When BaHfS3 (barium hafnium sulfide) [C2/m] is calculated with r²SCAN+rVV10 shifted to the HSE06 gap, the refractive index n along [010] at λ = 589 nm is 2.47, the refractive index at 589 nm for light polarized at 24° to a is 2.49 and the refractive index n for 589 nm light polarised at 14° to the c axis is 3.93.

We ran HSE06 hybrid DFT on Eu5SiO4Cl6 [C2/c] and found that its calculated direct band gap is 3.12 eV.

We ran r2SCAN meta-GGA on PtNi7 [Fm-3m] and found that its magnetic moment is 0.7 μB/atom.

We ran r²SCAN+rVV10 shifted to the HSE06 gap on CuYCsCl5 [C2/c] and found that its direct-transition absorption onset at α = 1 × 10⁴ cm⁻¹ is 3.96 eV, its calculated absorption onset relative to the band gap is 0.07 eV, its direct-transition absorption onset at α = 10 × 10⁴ cm⁻¹ is 4.37 eV, its α at 589 nm (direct transitions only) is 0.00 per μm and its ideal solar cell efficiency for a 0.5 μm thick absorber with direct absorption only is 0.1 %.

We ran r2SCAN meta-GGA on BaGe2O2N2 [Pbcn] and found that its n(Ba 5p) per atom summed over filled states is 5.9, its occupied Ba 5p band center relative to the valence band maximum is -10.95 eV, its n(Ge 4s) per atom summed over filled states is 0.7, its occupied Ge 4s band center relative to the valence band maximum is -8.02 eV, its n(Ge 4p) per atom summed over filled states is 1.1 and its occupied Ge 4p band center relative to the valence band maximum is -3.74 eV.

We ran r²SCAN+SOC on Fr3MoCl6 [P-31c] and found that its orbital moment μ_L of Mo for spins parallel to the c axis is -0.061 μ_B and its Mo orbital moment for magnetization along [1 −1 0] is -0.059 μ_B.

When SrBa5S6 [C2/m] is calculated with r²SCAN+rVV10 shifted to the HSE06 gap, the direct-transition absorption onset at α = 1 × 10⁴ cm⁻¹ is 3.30 eV, the calculated absorption onset relative to the band gap is 0.16 eV, the direct-transition absorption onset at α = 10 × 10⁴ cm⁻¹ is 3.60 eV, the α at 589 nm (direct transitions only) is 0.00 per μm and the ideal solar cell efficiency for a 0.5 μm thick absorber with direct absorption only is 2.1 %.

When SrGeP2 [I-42d] is calculated with r²SCAN+SOC, the SOC-induced valence-band spin splitting is 0.00 meV and the conduction-electron spin splitting is 3 meV.

We ran r2SCAN meta-GGA on Lu2EuF8 [C2/m] and found that its zz component of the Eu electric-field-gradient tensor in its principal axis system is 7.22 ×10²¹ V/m², its asymmetry parameter of the electric field gradient at Eu is 0.33, its absolute value of the nuclear quadrupole coupling constant of europium is 158 MHz, its highest pure quadrupole resonance frequency of europium is 46.3 MHz, its zz component of the Lu electric-field-gradient tensor in its principal axis system is 10.4 ×10²¹ V/m² and its asymmetry parameter of the electric field gradient at Lu is 0.03.

We ran r2SCAN meta-GGA on In4La [Imma] and found that its mean atomic volume is 27 Å3/atom.

We ran r2SCAN meta-GGA on Ca5Cu2In [I4/mcm] and found that its real part of the dielectric function at 633 nm is -9.6 and its imaginary permittivity ε″ at 633 nm is 11.

We ran HSE06 hybrid DFT on BaCdGeSe4 [Ama2] and found that its calculated direct band gap is 2.50 eV and its calculated fundamental gap including spin–orbit effects is 2.44 eV. When BaCdGeSe4 (orthorhombic) is measured, the band gap is 1.77 eV.

We ran r²SCAN+rVV10 on Gd10C4Cl17 [P-1] and found that its occupied Cl 3p band center relative to the valence band maximum is -4.84 eV.

When Ag3Ca4 [R-3m] is calculated with r2SCAN meta-GGA, the volume-normalised absorption cross-section of a small spherical particle in water over 400–700 nm is 56 μm²/μm³ and the volume-normalised absorption cross-section of a small spherical particle in water over 700–1350 nm is 4.3 μm²/μm³.

When MgFe2P2O8 [C2/c] is calculated with HSE06 hybrid DFT, the calculated energy band gap is 3.5 eV.

We ran r2SCAN meta-GGA on FrTlSe2O8 [R-3] and found that its n(O 2p) per atom summed over filled states is 4.9 and its occupied O 2p band center relative to the valence band maximum is -1.92 eV.

We ran r²SCAN+U on Mg4CoO5 [P-1] and found that its m_e* (DOS) is 12 m_0, its effective DOS N_c (T = 300 K) is 1.1e+21 cm⁻³, its spacing of the two lowest conduction bands in the spin channel of the CBM is 0.06 eV, its effective hole mass is 33 m_0, its hole density-of-states effective mass is 22 m_0 and its effective density of states in the valence band at 300 K is 2.5e+21 cm⁻³.

We ran r²SCAN+SOC on C30H22N2S6 [P-1] and found that its SOC-induced valence-band spin splitting is 0.00 meV, its k-linear spin-splitting coefficient of the valence band is 0.00 eV Å, its conduction-electron spin splitting is 0.00 meV and its conduction-band spin-splitting coefficient α is 0.00 eV Å.

When Yb2Si2O7 [C2/m] is calculated with r2SCAN meta-GGA, the m_e* (DOS) is 37 m_0, the effective DOS N_c (T = 300 K) is 5.7e+21 cm⁻³, the spacing of the two lowest conduction bands in the spin channel of the CBM is 0.00 eV, the effective hole mass is 28 m_0, the hole density-of-states effective mass is 24 m_0 and the effective density of states in the valence band at 300 K is 2.9e+21 cm⁻³.

When SrSnTeSe [Pmm2] is calculated with r²SCAN+rVV10, the E_form is -1.2 eV atom⁻¹.

When RhZrHf [Cmcm] is calculated with r2SCAN meta-GGA, the volume-normalised absorption cross-section of a small spherical particle in water over 400–700 nm is 13 μm²/μm³ and the volume-normalised absorption cross-section of a small spherical particle in water over 700–1350 nm is 5.1 μm²/μm³.

When SnCa2N2 [Cmce] is calculated with HSE06 hybrid DFT, the calculated energy band gap is 0.0 eV.

When C21H15ClO [Cc] is calculated with r²SCAN+rVV10 shifted to the HSE06 gap, the static refractive index n(0) is 1.96, the electronic dielectric constant is 3.83, the RI at 589 nm is 2.14, the birefringence Δn at long wavelengths is 0.713, the birefringence (λ = 589 nm) is 1.047 and the direct-transition absorption onset at α = 1 × 10⁴ cm⁻¹ is 2.92 eV.

We ran HSE06 hybrid DFT on InCuF6 [C2/m] and found that its calculated energy band gap is 3.9 eV.